Simulation summary

Within HSE06 hybrid DFT, In on Si's site next to interstitial Fe in diamond cubic Si [Fd-3m] (charge 0, spin 3/2, about C2v symmetry, nucleus: Si with 4 Si at 2.34 to 2.36 Å, 4.57 Å from the atom with the most spin, mean of 4 alike) (remark: the isotropic part lacks core polarization) is found to have an isotropic ²⁹Si hyperfine coupling a of -4.29 MHz and an axial ²⁹Si hyperfine coupling b (A∥ = a + 2b) of -0.49 MHz.
Within DD-PBE0 on HSE06 geometries, a fluorine–magnesium defect pair (F_O–Mg_Si) in α-quartz silica [P3_221, No. 154] (charge 0, spin 1/2, about C1 symmetry, nucleus: Si with 4 O at 1.59 to 1.67 Å, 1.67 Å from the atom with the most spin) (remark: HSE06, which gave the structure, may spread the hole too far; the isotropic part lacks core polarization) is found to have an isotropic ²⁹Si hyperfine coupling a of 35.1 MHz and an axial ²⁹Si hyperfine coupling b (A∥ = a + 2b) of -0.76 MHz.
Within DD-PBE0 on HSE06 geometries, a chlorine–vacancy defect pair (Cl_C–V_C) in 4H-silicon carbide (4H polytype, charge +2, spin 1/2, on the quasi-cubic site of C and the quasi-cubic site of C, about C1 symmetry, nucleus: Si with 4 C at 1.88 to 1.89 Å, 6.25 Å from the atom with the most spin) (remark: the isotropic part lacks core polarization) is found to have an isotropic ²⁹Si hyperfine coupling a of -15.5 MHz and an axial ²⁹Si hyperfine coupling b (A∥ = a + 2b) of -2.36 MHz.
A carbon–hydrogen defect pair (C_N–H_i) in Si2N2O (disilicon dinitride oxide) [Cmc2_1, No. 36] (charge -1, spin 1/2, about C1 symmetry, nucleus: Si with 1 O at 1.64 Å, 2 N at 1.73 to 1.74 Å and 1 C at 1.77 Å, 2.21 Å from the atom with the most spin) was studied in PBEsol on HSE06 geometries (remark: this charge is never the stable one; the isotropic part lacks core polarization), where its isotropic ²⁹Si hyperfine coupling a equals -10.7 MHz and its axial ²⁹Si hyperfine coupling b (A∥ = a + 2b) equals -2.09 MHz.
Within HSE06 hybrid DFT, a vacancy of Si in beta-Si3N4 [P63/m] (charge -1, spin 1/2, about C1 symmetry, nucleus: Si with 4 N at 1.69 to 1.74 Å, 1.69 Å from the atom with the most spin) (remark: the isotropic part lacks core polarization) is found to have an isotropic ²⁹Si hyperfine coupling a of 24.6 MHz and an axial ²⁹Si hyperfine coupling b (A∥ = a + 2b) of -2.57 MHz.
Within HSE06 hybrid DFT, interstitial hydrogen (H_i) in zinc-blende SiGe (an ordered alloy, charge 0, spin 1/2, about C3v symmetry, nucleus: Si with 4 Ge at 2.40 to 2.42 Å, 2.41 Å from the atom with the most spin, mean of 3 alike) (remark: this charge is never the stable one; probably depends on the cell's size; sensitive to the k-mesh; the isotropic part lacks core polarization) is found to have an isotropic ²⁹Si hyperfine coupling a of -1.30 MHz and an axial ²⁹Si hyperfine coupling b (A∥ = a + 2b) of -3.06 MHz.